amorphous phase of In-Ga-Zn-O with 5:1:3 cation stoichiometry, In atom (neighbours O at 2.02, 2.07, 2.26 and 2.27 Å; H at 1.79 Å; nearest metal Zn at 3.31 Å; 1.79 Å from the defect) at an O vacancy holding two H (charge +2; as one H on metal and a hydroxyl; the missing O was bonded to 2 In, 1 Ga and 1 Zn; nearest metals In at 2.2 Å, Zn at 2.2 Å, In at 2.3 Å, Ga at 2.3 Å and In at 3.4 Å) / HSE06 ΔSCF on r2SCAN geometries (remark: not checked against measurements; a learned potential made the glass; without the cell's charged background, about 0.2 eV higher per unit of positive charge) / ΔE_B(In 3d) with respect to the pristine-film In average 0.20 eV
amorphous InZnO_x (In/Zn = 5/1), In atom (neighbours O at 2.02, 2.05, 2.11, 2.22 and 2.23 Å; nearest metal In at 3.26 Å; 2.85 Å from the defect) at interstitial H (charge +1; as a hydroxyl; nearest metals In at 2.6 Å, In at 2.8 Å, In at 2.9 Å, In at 2.9 Å and In at 3.1 Å) / LAK ΔSCF on r2SCAN geometries (remark: not checked against measurements; a learned potential made the glass; without the cell's charged background, about 0.2 eV higher per unit of positive charge) / ΔE_B(In 3d) with respect to the pristine-film In average 0.26 eV
CuAu-type InGaAs₂, S-vacancy pair (S(As)–V(In)), In and Ga in alternate (001) planes (the real alloy is mostly random), charge -2, atom: In with 1 S at 2.58 Å and 3 As at 2.63 to 2.64 Å, 2.6 Å from the defect / PBEsol ΔSCF on r2SCAN geometries (remark: such values missed their lab check, which had only other elements; one k-point can split like atoms by about 0.3 eV) / binding-energy shift of the In 3d photoemission peak from its position in the defect-free material -0.10 eV
amorphous In-Zn oxide (In:Zn = 1:3), In atom (with a share of the trapped electrons; neighbours O at 2.14, 2.16, 2.17 and 2.22 Å; nearest metal In at 2.93 Å; 1.98 Å from the defect) at an O vacancy (charge 0; the missing O was bonded to 2 In and 1 Zn; nearest metals In at 2.0 Å, In at 2.1 Å, Zn at 2.6 Å, Zn at 2.8 Å and Zn at 3.4 Å) / r2SCAN ΔSCF (remark: not checked against measurements; a learned potential made the glass; it may ionize in a larger cell) / ΔE_B(In 3d) with respect to the pristine-film In average -0.52 eV
amorphous phase of In-Ga-Zn-O with 3:2:1 cation stoichiometry, In atom (with a share of the trapped electrons; neighbours O at 2.11, 2.13 and 2.18 Å; nearest metal In at 2.88 Å; 3.01 Å from the defect) at interstitial H (charge -1; as a hydroxyl; nearest metals Ga at 2.6 Å, In at 2.7 Å, In at 2.8 Å, In at 3.0 Å and In at 3.4 Å) / r2SCAN ΔSCF (remark: not checked against measurements; a learned potential made the glass; it may ionize in a larger cell; metals trap two of the electrons, and in HSE06 such forms are almost never as stable as charge +1; without the cell's charged background, about 0.2 eV higher per unit of positive charge) / ΔE_B(In 3d) with respect to the pristine-film In average -0.87 eV
amorphous InZnO_x (In/Zn = 1/5), In atom (with a share of the trapped electrons; neighbours O at 2.17, 2.17, 2.22 and 2.32 Å; nearest metal Zn at 2.74 Å; 2.77 Å from the defect) at interstitial H (charge -1; as a hydroxyl; nearest metals Zn at 2.4 Å, Zn at 2.5 Å, Zn at 2.7 Å, Zn at 2.8 Å and In at 2.8 Å) / r2SCAN ΔSCF (remark: not checked against measurements; a learned potential made the glass; it may ionize in a larger cell; metals trap two of the electrons, and in HSE06 such forms are almost never as stable as charge +1; includes a lasting rearrangement of the glass; without the cell's charged background, about 0.2 eV higher per unit of positive charge) / ΔE_B(In 3d) with respect to the pristine-film In average -0.63 eV
amorphous phase of In-Ga-Zn-O with 3:1:1 cation stoichiometry, In atom (with a share of the trapped electrons; neighbours O at 2.14, 2.16, 2.24 and 2.30 Å; nearest metal In at 2.91 Å; 1.85 Å from the defect) at an O vacancy with one H 3.4 Å away (charge -1; as H on metal; the missing O was bonded to 2 In, 1 Ga and 1 Zn; the metals nearest to the vacant site are In at 1.9 Å, In at 1.9 Å, In at 2.5 Å, Zn at 2.5 Å and Ga at 3.3 Å) / LAK ΔSCF on r2SCAN geometries (remark: not checked against measurements; a learned potential made the glass; metals trap two of the electrons, and in HSE06 such forms are almost never as stable as charge +1; without the cell's charged background, about 0.2 eV higher per unit of positive charge) / ΔE_B(In 3d) with respect to the pristine-film In average -0.29 eV
amorphous phase of In-Ga-Zn-O with 2:1:3 cation stoichiometry, In atom (with a share of the trapped electrons; neighbours O at 2.06, 2.19, 2.30 and 2.64 Å; nearest metal In at 2.73 Å; 1.56 Å from the defect) at an O vacancy with one H 2.2 Å away (charge -1; as H on metal; the missing O was bonded to 1 Ga and 2 Zn; the metals nearest to the vacant site are In at 1.6 Å, In at 1.8 Å, Ga at 2.5 Å, Zn at 2.6 Å and Zn at 3.2 Å) / LAK ΔSCF on r2SCAN geometries (remark: not checked against measurements; a learned potential made the glass; the structure isn't a minimum in HSE06; metals trap two of the electrons, and in HSE06 such forms are almost never as stable as charge +1; includes a lasting rearrangement of the glass; without the cell's charged background, about 0.2 eV higher per unit of positive charge) / ΔE_B(In 3d) with respect to the pristine-film In average -0.11 eV
amorphous phase of In-Ga-Zn-O with 1:1:4 cation stoichiometry, In atom (neighbours O at 2.02, 2.05, 2.09 and 2.12 Å; nearest metal Zn at 3.06 Å; 2.63 Å from the defect) at an O vacancy (charge +2; the missing O was bonded to 1 In, 1 Ga and 2 Zn; nearest metals Zn at 2.6 Å, In at 2.6 Å, Ga at 2.7 Å, Zn at 2.8 Å and Ga at 3.2 Å) / r2SCAN ΔSCF (remark: not checked against measurements; a learned potential made the glass; without the cell's charged background, about 0.2 eV higher per unit of positive charge) / ΔE_B(In 3d) with respect to the pristine-film In average 0.60 eV
amorphous phase of In-Ga-Zn-O with 2:1:2 cation stoichiometry, In atom (neighbours O at 2.07, 2.13, 2.20 and 2.21 Å; H at 1.83 Å; nearest metal Ga at 2.94 Å; 1.83 Å from the defect) at interstitial H (charge -1; as H on metal; nearest metals In at 1.8 Å, In at 2.0 Å, Zn at 2.4 Å, Zn at 2.7 Å and In at 3.2 Å) / r2SCAN ΔSCF (remark: not checked against measurements; a learned potential made the glass; usually not the lowest form at this charge; without the cell's charged background, about 0.2 eV higher per unit of positive charge) / ΔE_B(In 3d) with respect to the pristine-film In average 0.01 eV
amorphous phase of In-Ga-Zn-O with 4:2:3 cation stoichiometry, In atom (with a share of the trapped electrons; neighbours O at 2.10, 2.22, 2.24, 2.37 and 2.45 Å; nearest metal In at 2.82 Å; 2.13 Å from the defect) at an O vacancy holding one H (charge -1; as H on metal; the missing O was bonded to 2 In and 2 Zn; nearest metals In at 1.7 Å, In at 2.1 Å, Zn at 2.3 Å, Zn at 2.3 Å and In at 3.2 Å) / LAK ΔSCF on r2SCAN geometries (remark: not checked against measurements; a learned potential made the glass; metals trap two of the electrons, and in HSE06 such forms are almost never as stable as charge +1; without the cell's charged background, about 0.2 eV higher per unit of positive charge) / ΔE_B(In 3d) with respect to the pristine-film In average -0.25 eV
In₂O₃ with an amorphous structure, In atom (with a share of the trapped electrons; neighbours O at 2.08, 2.20, 2.23 and 2.27 Å; nearest metal In at 3.09 Å; 1.98 Å from the defect) at an O vacancy (charge 0; the missing O was bonded to 4 In; nearest metals In at 1.7 Å, In at 2.0 Å, In at 2.3 Å, In at 2.7 Å and In at 3.4 Å) / LAK ΔSCF on r2SCAN geometries (remark: not checked against measurements; a learned potential made the glass) / ΔE_B(In 3d) with respect to the pristine-film In average -0.14 eV
amorphous In-Zn oxide (In:Zn = 1:1), nearest metal to an H on metal at an O vacancy holding two H (charge 0) / HSE06 ΔSCF on r2SCAN geometries (remark: not checked against measurements; a learned potential made the glass; some sites aren't minima in HSE06; some sites include a lasting rearrangement of the glass) / avg. ΔBE(In 3d) (8 In sites, vs. mean In BE of the defect-free film) -0.02 eV / In 3d binding energy minus its mean value in the defect-free film (minimum over 8 In sites) -0.20 eV / highest In 3d core-level shift among 8 In sites, relative to the mean In 3d binding energy of the defect-free film 0.18 eV / site-to-site variation (1σ) in the In 3d core-level shift across the 8 sites where the atom in question is In 0.13 eV / avg. ΔBE(Zn 2p) (5 Zn sites, vs. mean Zn BE of the defect-free film) 0.10 eV / Zn 2p binding energy minus its mean value in the defect-free film (minimum over 5 Zn sites) -0.21 eV
amorphous phase of In-Ga-Zn-O with 4:1:1 cation stoichiometry, In atom (neighbours O at 2.14, 2.16, 2.16, 2.21, 2.34 and 2.39 Å; nearest metal Zn at 3.07 Å; 2.65 Å from the defect) at interstitial H (charge +1; as a hydroxyl; nearest metals In at 2.5 Å, In at 2.6 Å, In at 2.6 Å, In at 2.7 Å and Ga at 2.8 Å) / LAK ΔSCF on r2SCAN geometries (remark: not checked against measurements; a learned potential made the glass; without the cell's charged background, about 0.2 eV higher per unit of positive charge) / ΔE_B(In 3d) with respect to the pristine-film In average 0.55 eV
amorphous In-Ga-Zn oxide (In:Ga:Zn = 10:1:1), In atom (with a share of the trapped electrons; neighbours O at 2.05, 2.23, 2.28, 2.41 and 2.53 Å; nearest metal In at 2.75 Å; 2.81 Å from the defect) at an O vacancy holding one H (charge -1; as H on metal; the missing O was bonded to 4 In; nearest metals In at 2.0 Å, In at 2.4 Å, Zn at 2.6 Å, In at 2.8 Å and In at 2.8 Å) / HSE06 ΔSCF on r2SCAN geometries (remark: not checked against measurements; a learned potential made the glass; it may ionize in a larger cell; metals trap two of the electrons, and in HSE06 such forms are almost never as stable as charge +1; includes a lasting rearrangement of the glass; without the cell's charged background, about 0.2 eV higher per unit of positive charge) / ΔE_B(In 3d) with respect to the pristine-film In average -0.25 eV
amorphous InGaO_x (In/Ga = 2/1), In atom (with a share of the trapped electrons; neighbours O at 2.16, 2.19, 2.26, 2.29 and 2.35 Å; nearest metal In at 2.75 Å; 2.08 Å from the defect) at an O vacancy (charge 0; the missing O was bonded to 4 In; nearest metals In at 1.8 Å, In at 2.1 Å, In at 2.3 Å, In at 2.7 Å and Ga at 3.7 Å) / HSE06 ΔSCF on r2SCAN geometries (remark: not checked against measurements; a learned potential made the glass) / ΔE_B(In 3d) with respect to the pristine-film In average -0.43 eV